crystal & space group & system & functional & remark & result \\
\hline
Hf$_8$C$_5$ & R-3m & on the lattice of Ti8C5 & r2SCAN meta-GGA & doubtful: the average over energy may be far from the value at the Fermi level itself, and can even change the other way & density of states within about 0.4 eV of the Fermi level 0.323 states/eV per atom \\
Au$_2$CuSn$_3$ & P6$_3$/mmc & -1.5% biaxial strain in the (0001) plane & DFT (PBE) & - & density of states within about 0.4 eV of the Fermi level 0.335 states/eV per atom \\
Ti4GeSi7 & C2 & +1.2% shear strain between [001] and [010] & r2SCAN meta-GGA & - & density of states within about 0.4 eV of the Fermi level 0.337 states/eV per atom; energy relative to the unstrained cell 0.460 meV/atom; shear stress 0.883 GPa \\
alpha-Ta$_5$Si$_3$ & - & - & DFT (PBE) & - & density of states within about 0.4 eV of the Fermi level 0.372 states/eV per atom \\
NaInSTe & Pmm2 & on the lattice of NaBiSTe & DFT (PBE) & doubtful & density of states within about 0.4 eV of the Fermi level 0.470 states/eV per atom \\
Hf$_2$TiNbN$_4$ & Pmn2$_1$ & - & DFT (PBE) & - & density of states within about 0.4 eV of the Fermi level 0.363 states/eV per atom \\
In$_4$B$_4$As$_3$Bi$_5$ & Pmm2 & - & r2SCAN meta-GGA & doubtful: it relaxed to a cell whose proportions differ from the given one's by over 8% & density of states within about 0.4 eV of the Fermi level 0.254 states/eV per atom \\
BaCuF4 & Cmc21 & -2% uniaxial strain along [100] & DFT (PBEsol) & - & density of states within about 0.4 eV of the Fermi level 0.340 states/eV per atom; energy relative to the unstrained cell 0.624 meV/atom \\
CuO & P63/mmc & - & TPSS & doubtful & density of states within about 0.4 eV of the Fermi level 0.924 states/eV per atom \\
ZrNb$_5$CN$_5$ & P3m1 & - & DFT (PBE) & - & density of states within about 0.4 eV of the Fermi level 0.289 states/eV per atom \\
LaBi$_2$ & Cmce & - & revTPSS & doubtful & density of states within about 0.4 eV of the Fermi level 0.439 states/eV per atom \\
ordered NiGe$_{0.125}$Si$_{0.875}$ & Pm & +4.5% uniaxial strain along [100] & r2SCAN meta-GGA & - & density of states within about 0.4 eV of the Fermi level 0.288 states/eV per atom; uniaxial stress, positive in tension 4.995 GPa \\
HfMoCN & Pm & +0.5% biaxial strain in the (001) plane & DFT (PBE) & - & density of states within about 0.4 eV of the Fermi level 0.349 states/eV per atom \\
MnCu$_7$Bi$_4$ & Amm2 & - & SCAN & - & density of states within about 0.4 eV of the Fermi level 0.379 states/eV per atom; spin polarisation near the Fermi level -12.73 %; largest spin moment on one atom 3.848 μB \\
ZrTi2VSi8 & Pmm2 & - & DFT-LDA & - & density of states within about 0.4 eV of the Fermi level 0.408 states/eV per atom \\
NbWAl$_{10}$ & P312 & +0.75% biaxial strain in the (0001) plane & DFT (PBE) & doubtful & density of states within about 0.4 eV of the Fermi level 0.314 states/eV per atom \\
LiBi$_6$Se$_8$ & R-3 & - & revPBE & - & density of states within about 0.4 eV of the Fermi level 0.413 states/eV per atom \\
Co$_3$In$_2$Te$_2$ & R-3m & spins ferromagnetic & DFT (PBEsol) & - & density of states within about 0.4 eV of the Fermi level 0.962 states/eV per atom; spin polarisation near the Fermi level -42.33 %; largest spin moment on one atom 0.744 μB \\
TiTaGeSi3 & C222 & -4.5% biaxial strain in the (010) plane, other dimensions held & DFT (PBEsol) & - & density of states within about 0.4 eV of the Fermi level 0.269 states/eV per atom; energy relative to the unstrained cell 104.0 meV/atom; mean in-plane stress, positive in tension -28.61 GPa \\
HfTi$_2$Ta$_3$N$_6$ & Pmm2 & +0.75% uniaxial strain along [001] & r2SCAN meta-GGA & - & density of states within about 0.4 eV of the Fermi level 0.385 states/eV per atom; energy relative to the unstrained cell 0.709 meV/atom; uniaxial stress, positive in tension 2.478 GPa \\
Y$_2$Ni$_8$GaAl & Cmmm & +1% biaxial strain in the (010) plane & r2SCAN meta-GGA & - & density of states within about 0.4 eV of the Fermi level 0.618 states/eV per atom \\
Ag$_4$PbP$_{10}$ & R3m & on the lattice of Cu4PbP10 & MS2 & - & density of states within about 0.4 eV of the Fermi level 0.039 states/eV per atom \\
Ge4TeS3Se4 & P3m1 & - & DFT (PBE) & - & density of states within about 0.4 eV of the Fermi level 0.289 states/eV per atom \\
ScNi6AsP3 & P-6m2 & - & DFT-LDA & - & density of states within about 0.4 eV of the Fermi level 0.563 states/eV per atom \\
Pb$_3$FeN$_3$ & P6$_3$/m & - & DFT-LDA & - & density of states within about 0.4 eV of the Fermi level 0.604 states/eV per atom \\
Ti3Pd4NiSi8 & Pm & -1.5% uniaxial strain along [100], other dimensions held & DFT (PBE) & - & density of states within about 0.4 eV of the Fermi level 0.426 states/eV per atom; energy relative to the unstrained cell 2.765 meV/atom; uniaxial stress, positive in tension -3.929 GPa \\
VSeTe & P3m1 & - & SCAN & - & density of states within about 0.4 eV of the Fermi level 0.331 states/eV per atom; spin polarisation near the Fermi level 1.46 %; largest spin moment on one atom 1.261 μB \\
monoclinic RhBi$_2$ & - & -1.5% biaxial strain in the (001) plane & r2SCAN meta-GGA & - & density of states within about 0.4 eV of the Fermi level 0.310 states/eV per atom; energy relative to the unstrained cell 6.777 meV/atom; mean in-plane stress, positive in tension -2.918 GPa \\
Ta2W3VC6 & Cm & -3% biaxial strain in the (010) plane & r2SCAN meta-GGA & - & density of states within about 0.4 eV of the Fermi level 0.491 states/eV per atom; energy relative to the unstrained cell 48.59 meV/atom; mean in-plane stress, positive in tension -25.34 GPa \\
MnFePd & I4mm & - & PW91 & - & density of states within about 0.4 eV of the Fermi level 1.059 states/eV per atom; largest spin moment on one atom 3.088 μB \\
HfHgGa & P-6m2 & on the lattice of HfAuGa & AM05 & - & density of states within about 0.4 eV of the Fermi level 0.373 states/eV per atom \\
Sb4GaAlAs6 & P3m1 & - & DFT (PBEsol) & - & density of states within about 0.4 eV of the Fermi level 0.311 states/eV per atom \\